crystal & space group & case & theory & remark & result \\
\hline
AlN & - & aluminum-site ruthenium, spin-polarized, total moment 1 μB at charge state +2 and 0 μB at charge state +1 & DFT (r2SCAN) & - & generalised configuration coordinate offset ΔQ between the +2 and +1 charge states 0.85 amu^½ Å; maximum atomic displacement between charge states +2 and +1 0.06 Å \\
Si & - & nitrogen at an interstitial site, total magnetic moment 1 μB for q = 0 and 0 μB for q = -1, metastable configuration at q = 0 & DFT (r2SCAN) & - & generalised configuration coordinate offset ΔQ between the 0 and -1 charge states 1.77 amu^½ Å; maximum atomic displacement between charge states 0 and -1 0.33 Å \\
a Ga dangling bond (backed by three N) near the interface of Si3N4 on the polar faces of GaN & - & 0.6 Å into the GaN from interface 1, the Ga face, (0001), of GaN against Si3N4 & hybrid DFT (HSE06) & one site in one model; the defect moves or rebonds away from this site; this method failed its lab check on Si and SiC; includes rebonding & mass-weighted structural difference between the equilibrium geometries in charge states +1 and -1 8.5 amu^½ Å \\
beta-Si$_3$N$_4$ & P6$_3$/m & defect pair of silicon-site magnesium and a nitrogen-site vacancy, 3-fold Si-coordinated N site, mean distance 1.74 Å, total magnetic moment 1 μB for q = -2 and 0 μB for q = -3 & hybrid DFT (HSE06) & the pair isn't bound at some charges & generalised configuration coordinate offset ΔQ between the -2 and -3 charge states 1.39 amu^½ Å; maximum atomic displacement between charge states -2 and -3 0.11 Å \\
interstitial H near the interface of pseudomorphic Ge on Si(001) & - & 2.7 Å into the Si from interface 1, bonded to 1 Ge + 1 Si at charge +1, bonded to 1 Si at charge -1 & hybrid DFT (HSE06) & one site in one model; one charge is only metastable; this method missed its lab check; includes rebonding & mass-weighted structural difference between the equilibrium geometries in charge states 0 and -1 5.8 amu^½ Å \\
beta-Ga2O3 & C2/m & Cr on Ga's site, on the Ga site with 4 O neighbours at a mean 1.84 Å, net spin 0 μB at charge +3 and 1 μB at charge +2 & HISS & - & generalised configuration coordinate offset ΔQ between the +3 and +2 charge states 2.21 amu^½ Å; maximum atomic displacement between charge states +3 and +2 0.16 Å \\
wurtzite GaN & P63mc & interstitial N, net spin 1 μB at charge +2 and 2 μB at charge +1 & hybrid DFT (HSE06) & - & generalised configuration coordinate offset ΔQ between the +2 and +1 charge states 2.46 amu^½ Å; maximum atomic displacement between charge states +2 and +1 0.20 Å \\
interstitial H at the interface between SiO$_2$ and Si$_{0.5}$Ge$_{0.5}$(001) strained to the Si lattice & - & 2.1 Å from interface 1 inside Si$_{0.5}$Ge$_{0.5}$, charge-dependent bonding: 2 Si at +1, 1 Si at -1 & hybrid DFT (HSE06) & one site in one model; a metastable level; includes a wider rearrangement of the stack; its depth differs with its charge; this method missed its lab check; includes rebonding & mass-weighted structural difference between the equilibrium geometries in charge states 0 and -1 16.6 amu^½ Å \\
monoclinic ZrO$_2$ & - & oxygen-site tellurium, 3-fold Zr-coordinated O site, mean distance 2.09 Å, total magnetic moment 0 μB for q = 0 and 1 μB for q = -1 & hybrid DFT (HSE06) & - & generalised configuration coordinate offset ΔQ between the 0 and -1 charge states 1.90 amu^½ Å; maximum atomic displacement between charge states 0 and -1 0.17 Å \\
monoclinic HfO$_2$ & - & iridium at an interstitial site, spin-polarized, total moment 0 μB at charge state +1 and 1 μB at charge state 0 & DFT (r2SCAN) & one charge is never the lowest (negative U) & generalised configuration coordinate offset ΔQ between the +1 and 0 charge states 6.53 amu^½ Å; maximum atomic displacement between charge states +1 and 0 0.45 Å \\
an O vacancy near the interface of amorphous HfO2 on amorphous InGa3Zn2O8 & - & 4.1 Å into the amorphous InGa3Zn2O8 from interface 1, at a site bonded to 1 Ga + 2 In & hybrid DFT (HSE06) & one site in one model; one charge is only metastable; the glass itself may hold the carrier; a nearby site is lower; a lower structure may be missing; this method missed its lab check; includes rebonding & mass-weighted structural difference between the equilibrium geometries in charge states +2 and 0 15.4 amu^½ Å \\
Si$_2$N$_2$O & Cmc2$_1$ & silicon-site vacancy, spin-polarized, total moment 1 μB at charge state +1 and 0 μB at charge state 0 & DD-r2SCAN & - & generalised configuration coordinate offset ΔQ between the +1 and 0 charge states 1.75 amu^½ Å; maximum atomic displacement between charge states +1 and 0 0.23 Å \\
A-type La$_2$O$_3$ & - & lanthanum-site manganese, total magnetic moment 3 μB for q = +1 and 4 μB for q = 0, metastable configuration at q = +1 & DFT (r2SCAN) & one charge is never the lowest (negative U); may be a broken-symmetry spin state & generalised configuration coordinate offset ΔQ between the +1 and 0 charge states 7.59 amu^½ Å; maximum atomic displacement between charge states +1 and 0 0.84 Å \\
Ge & - & substitutional titanium impurity, total magnetic moment 1 μB for q = -1 and 2 μB for q = -2, metastable configuration at q = -1 & DD-r2SCAN & it has rearranged away from the named sites; a lower state was found; one charge would lose its carrier to a band; this level is far from its measurements & generalised configuration coordinate offset ΔQ between the -1 and -2 charge states 1.96 amu^½ Å; maximum atomic displacement between charge states -1 and -2 0.09 Å \\
HfZrO$_4$ & Pc & hafnium-site cobalt, spin-polarized, total moment 4 μB at charge state -1 and 3 μB at charge state -2 & DFT (r2SCAN) & - & generalised configuration coordinate offset ΔQ between the -1 and -2 charge states 2.20 amu^½ Å; maximum atomic displacement between charge states -1 and -2 0.16 Å \\
alpha-quartz SiO2 & P3221 & interstitial N, net spin 1 μB at charge 0 and 0 μB at charge -1 & HISS & - & generalised configuration coordinate offset ΔQ between the 0 and -1 charge states 6.75 amu^½ Å; maximum atomic displacement between charge states 0 and -1 0.48 Å \\